We ran optB88-vdW//rev-vdW-DF2 on the reaction AlH(iPr-amd)* → AlH* + iPr-amd* on Al/Ni-terminated NiAl(110) (iPr-amd: N,N'-diisopropylacetamidinate) (remark: the same calculation in rev-vdW-DF2 missed its lab check; the saddle has no imaginary mode on a rigid slab) and found that its activation barrier from the adsorbed reactant is 1.78 eV.
We ran HSE06-D3(BJ)//r2SCAN+rVV10 on the etch step (*O)3SiH + HF(g) + HF(g) → (*O)2SiHF + *OH + HF(g) (HF breaking the Si-O back bond, with a second HF as the proton's relay) on α-cristobalite SiO2(101) with 4.9 Si-H per nm² (lateral cell size: 1.63 nm²) (remark: not checked against measurements; a better way to the gas may need less) and found that its desorption energy of the gaseous product is 0.33 eV.
We ran transition-state theory on rev-vdW-DF2//r2SCAN+rVV10 on the reaction EtOH → C2H5O* + H* (by C-H scission, with further changes of bonds; EtOH = ethanol) on clean C54-TiSi2(001) surface (in-plane cell area 1.57 nm², pressure of the gas 10 Pa) (remark: this method missed its lab check on sticking probabilities; assumes that the H is carried off; other bonds change too; the slab has a lower form; with estimated vibrations) and found that its log10 of the net rate per site in s⁻¹, ignoring competing reactions (150 °C) is -0.3, its log10 of the net rate per site in s⁻¹, ignoring competing reactions (250 °C) is 0.5, its log10 of the net rate per site in s⁻¹, ignoring competing reactions (350 °C) is 0.6 and its log10 of the net rate per site in s⁻¹, ignoring competing reactions (450 °C) is 0.7.
We ran r2SCAN + T-matrix and Boltzmann transport on a C(N) center in wurtzite AlN (1E20 defects/cc, defect charge -1, free-carrier scattering off) (remark: this method missed its lab check on dopants that give free carriers; the defect's scattering is probably a little low; the change in the bonds probably reaches beyond the atoms calculated) and found that its mean phonon-defect scattering rate from the force-constant change alone (2 THz) is 0.042 ns⁻¹, its mean phonon-defect scattering rate from the force-constant change alone (3 THz) is 0.27 ns⁻¹, its mean phonon-defect scattering rate from the force-constant change alone (4 THz) is 1.0 ns⁻¹, its mean phonon-defect scattering rate from the force-constant change alone (6 THz) is 10 ns⁻¹, its mean phonon-defect scattering rate from the force-constant change alone (8 THz) is 28 ns⁻¹ and its mean phonon-defect scattering rate from the force-constant change alone (12 THz) is 11 ns⁻¹.
When a Cu(Si) center in 4H-SiC (polytype: 4H, defect charge: 0, total spin: 3/2, Si site: hexagonal, approx. defect point group: C3v) is calculated with PBEsol on HSE06 geometries, the net spin on all the C atoms is 2.08 electrons, the net spin on all the Cu atoms is 0.65 electrons and the net spin on all the Si atoms is 0.27 electrons.
We ran RPBE on r2SCAN+rVV10 geometries on a single Cu adatom on suspended single-layer 1H-MoS2 in which one vertical S pair is replaced by O (remark: the same calculation in r2SCAN+rVV10 missed its lab check; a site away from the opening is lower) and found that its binding energy (at its deepest site, against the free atom, positive if bound) is 0.60 eV and its energy relative to an adatom on the pristine sheet (at its deepest site) is 0.18 eV.
When interstitial H near the interface of SiO2 on 4H-SiC(1-100) (0.9 Å into the amorphous SiO2 from interface 1, bonded to 1 O at charge +1, bonded to 1 O at charge -1) is calculated with TASK (remark: one site in one model; the H stays a proton, with its electrons on the stack's own atoms; the same calculation in HSE06 missed its lab check), the effective correlation energy U (charge 0) is 0.31 eV.
When the reaction cyclo[CH2CHCHCHCHCH]* → C6H6* + H* on Al-terminated RuAl(100) is calculated with harmonic transition-state theory on r2SCAN+rVV10//rev-vdW-DF2 (remark: the same calculation in rev-vdW-DF2 missed its lab check on barriers), the log10 of the forward rate constant in s⁻¹ (200 °C) is 5.7, the log10 of the forward rate constant in s⁻¹ (300 °C) is 7.2, the log10 of the forward rate constant in s⁻¹ (400 °C) is 8.3 and the log10 of the backward rate constant in s⁻¹ (300 °C, per site at unit coverages) is 5.6.